We ran PBEsol on NaAgBr$_{6}$ in R-3, No. 148 and found that its near-Fermi-level density of states (DOS, window half-width ≈ 0.2 eV) is 0.835 states/eV per atom.
When LiRuIn2 in Fm-3m is calculated with r²SCAN, the near-Fermi-level density of states (DOS, window half-width ≈ 0.2 eV) is 0.476 states/eV per atom, the average v$_{F}$ is 6.742 10⁵ m/s, the ħω_p (directional average) is 6.073 eV and the ⟨ρλ⟩ (orientational average) is 9.945 10⁻¹⁶ Ω m².
When Ta2Ti2CN3 in Pm is calculated with HSE06, the near-Fermi-level density of states (DOS, window half-width ≈ 0.2 eV) is 0.192 states/eV per atom, the degree of spin polarisation around E$_{F}$ is 7.29 % and the highest spin magnetic moment among all atomic sites is 0.618 Bohr magnetons.
When Hg$_{2}$Al in P2$_{1}$/m, No. 11 (cell parameters taken from Ag$_{2}$Al) is calculated with HSE06, the near-Fermi-level density of states (DOS, window half-width ≈ 0.2 eV) is 0.294 states/eV per atom.
When PdCu$_{4}$Sn in F-43m, No. 216 is calculated with HSE06, the near-Fermi-level density of states (DOS, window half-width ≈ 0.2 eV) is 0.405 states/eV per atom.
We ran HISS on MnCo$_{2}$Ge in Fm-3m, No. 225 (at 2.5 GPa) and found that its near-Fermi-level density of states (DOS, window half-width ≈ 0.2 eV) is 0.432 states/eV per atom, its degree of spin polarisation around E$_{F}$ is -54.03 % and its highest spin magnetic moment among all atomic sites is 4.141 Bohr magnetons. As measured, MnCo2Ge (Fm-3m) at ambient pressure has an ordered moment of 3.61 μB (for Mn, spin moment, neutron scattering).
When ZrNbN2 in Pmmn is calculated with PBEsol, the near-Fermi-level density of states (DOS, window half-width ≈ 0.2 eV) is 0.411 states/eV per atom.
We ran WC on Y3AgZn3Si2 in P-62m and found that its near-Fermi-level density of states (DOS, window half-width ≈ 0.2 eV) is 0.278 states/eV per atom.